Simulation summary

trigonal Cr2BiTe6 (space group P-31m), spins alternating (11-20) planes
functional: HLE17
magnetic moment: 0.00 μ_B/atom